O dangling bond (backed by one Si) with Cl in place of the O near the interface of SiO2 on Si0.5Ge0.5(001) strained to Si, z = 5.5 Å into amorphous SiO2, with z = 0 at interface 1 by r2SCAN meta-GGA (remark: one site in one model; not checked against measurements) -> reaction energy for passivation exchanging atoms with gas-phase Cl2 and O2, Fermi level at mid-gap of Si0.5Ge0.5, exothermic negative -0.08 eV
O dangling bond (backed by one Si) with Cl in place of the O near the interface of SiO2 on Si0.75Ge0.25(001) strained to Si, z = 5.4 Å into amorphous SiO2, with z = 0 at interface 1 by r2SCAN meta-GGA (remark: one site in one model; not checked against measurements) -> reaction energy for passivation exchanging atoms with gas-phase Cl2 and O2, Fermi level at mid-gap of Si0.75Ge0.25, exothermic negative -0.24 eV